Calculated properties

We ran MACE-MPA-0 (machine-learned potential) on B2 Ba1 O6 Pb1 (No. 148) (ε_biax = +3% in the (10-10) plane) and found that its E_strained − E_unstrained is 9.599 meV per atom and its average in-plane stress (σ_xx + σ_yy)/2 (tensile > 0) is 3.486 GPa.
We ran DFT (PBEsol) on C4 Ge2 Si5 Ta1 (No. 156) (remark: without LO-TO splitting) and found that its top zone-centre optical mode is 839 cm^-1.
We ran DFT-LDA on Be1 Cd1 Se4 Zn2 (No. 8) and found that its m_e* is 0.11 mₑ.
When Al1 As3 B1 In1 (No. 31) (lattice fixed to that of InAlBP3) is calculated with HSE06 hybrid DFT, the calculated E_g is 0.7 eV.
When AuPd5As (P4/mmm) is calculated with HSE06 hybrid DFT, the density of states within about 0.2 eV of the Fermi energy is 0.356 states/eV per atom.
We ran r2SCAN meta-GGA on Mg1 Mo1 N2 (No. 194) (+1.6% strain applied along the [11-20] axis) and found that its E_strained − E_unstrained is 3.760 meV per atom and its uniaxial stress σ (positive in tension) is 7.932 GPa.
When ordered Ca2NBr0.5I0.5 (No. 166) is calculated with DFT-LDA, the m_e* is 0.51 mₑ.
We ran HISS on Au2 In3 Sn1 (No. 115) and found that its mean atomic volume is 24 Å^3/atom.
We ran DFT (PBEsol) on PtS (P42/mmc) (+0.75% shear strain between [110] and [001]) and found that its E_strained − E_unstrained is 0.092 meV per atom and its τ_shear is 0.213 GPa.
When LiAlTe2 (P-3m1) is calculated with r2SCAN meta-GGA, the E_form is -0.7 eV per atom.
We ran r2SCAN meta-GGA on WMoGeSi3 (P4/mmm) and found that its E_form is -0.3 eV per atom.
We ran DFT (PBEsol) on ordered SrRu2SiAs0.5P0.5 (No. 38) (uniaxial strain ∥ [010]: -3%, transverse dimensions constant) and found that its density of states within about 0.2 eV of the Fermi energy is 0.478 states/eV per atom, its E_strained − E_unstrained is 14.65 meV per atom and its uniaxial stress σ (positive in tension) is -9.047 GPa.
When Mg4RhAg (P4/mmm) (at 3 GPa) is calculated with HISS+SOC, the mean atomic volume is 17 Å^3/atom.
We ran r2SCAN meta-GGA on barium gallate (BaGa2O4) (No. 227) and found that its m_e* is 0.30 mₑ.
When Al2 Mo1 Pt3 (No. 123) (lattice fixed to that of MoRh3Al2) is calculated with r2SCAN meta-GGA, the lowest ω_opt(Γ) (< 0 if imaginary) is 75.32 cm^-1.
We ran r2SCAN meta-GGA on Ga1 La1 Y2 (No. 25) (remark: doubtful: it relaxed to a cell whose proportions differ from the given one's by over 8%) and found that its lowest ω_opt(Γ) (< 0 if imaginary) is 71.87 cm^-1.
We ran HSE06 hybrid DFT on O6 Pt1 Sr1 W1 (No. 149) and found that its calculated E_g^dir is 3.477 eV.
We ran DFT-LDA on B1 In3 N4 (No. 215) (at 6 GPa) and found that its mean atomic volume is 12 Å^3/atom.
We ran DFT (PBEsol) on Pd7Sb (Fm-3m) and found that its ν_VRH is 0.392, its longitudinal sound speed in the polycrystalline material is 4.601 km/s, its polycrystalline shear wave velocity is 1.937 km/s and its θ_D from the mean sound velocity is 263.5 K.
We ran r2SCAN+D3(BJ) on YGe2TaO8 (I-4m2) (remark: without LO-TO splitting) and found that its top zone-centre optical mode is 917 cm^-1.
When B2 ScCu is calculated with WC, the density of states within about 0.4 eV of the Fermi energy is 0.824 states/eV per atom.
When K3Ag2AuF6 (C2/m) is calculated with r2SCAN meta-GGA, the density ρ is 4.224 g/cm3, the nearest-neighbor distance averaged over all atoms is 2.162 Å, the lattice parameter b is 11.30 Å, the c is 7.211 Å, the angle β between the conventional lattice vectors a and c is 107.7 ° and the average of the 6 shortest interatomic distances from the K site is 2.591 Å.
We ran optB88-vdW on Fe1 O3 Ru1 (No. 38) (remark: not the ground state; doubtful: it includes the strain energy of another functional's geometry) and found that its E_form is -0.9 eV per atom.
When SrIrNiB2 (I-4m2) is calculated with MACE-MPA-0 (machine-learned potential), the elastic constant C44 is 28.02 GPa, the ν_VRH is 0.276, the longitudinal sound speed in the polycrystalline material is 4.380 km/s, the polycrystalline shear wave velocity is 2.435 km/s and the θ_D from the mean sound velocity is 323.8 K.
We ran r2SCAN meta-GGA on HfTi2N2 (Immm) and found that its a is 3.116 Å, its lattice parameter b is 4.108 Å, its c is 9.612 Å, its density ρ is 8.159 g/cm3 and its nearest-neighbor distance averaged over all atoms is 2.098 Å.
We ran PET-OMat-S (machine-learned potential) on ordered AlAs0.25P0.75 (No. 156) and found that its lowest ω_opt(Γ) (< 0 if imaginary) is 68.33 cm^-1, its average lattice thermal conductivity at 300 K is 44.00 W/(m·K), its lattice thermal conductivity perpendicular to the c axis at 300 K is 52.53 W/(m·K), its κ_L along the c axis at 300 K is 26.93 W/(m·K) and its orientation-averaged phonon thermal conductivity at 300 K for isotopically pure material is 44.00 W/(m·K).
When ordered Cs0.5KRb0.5AuP (No. 6) is calculated with r2SCAN+SOC, the ΔE_mix vs. Pm Cs3RbAu2P2 and Pm K3RbAu2P2 is 13.61 meV per atom.
We ran SevenNet-0 (machine-learned potential) on Hf1 O3 Zn1 (No. 148) and found that its mean atomic volume is 12 Å^3/atom.
We ran PBEsol+SOC on NaIBr6 (R-3) and found that its isotropic shear modulus μ (Hill approximation) is 5.13 GPa, its Young's modulus (Voigt–Reuss–Hill average) is 13.53 GPa, its elastic constant C11 is 20.87 GPa, its elastic constant C12 is 8.16 GPa and its elastic constant C13 is 8.07 GPa.
When TaMn3Ge2C2 (P3m1) is calculated with r2SCAN meta-GGA (remark: without LO-TO splitting), the top zone-centre optical mode is 613 cm^-1.
We ran PET-OMat-S (machine-learned potential) on Ca4ZnAl (P4/mmm) and found that its B_0 is 25 GPa.
We ran r2SCANh on Ag1 Rb1 Te1 (No. 187) and found that its calculated E_g is 1.3 eV.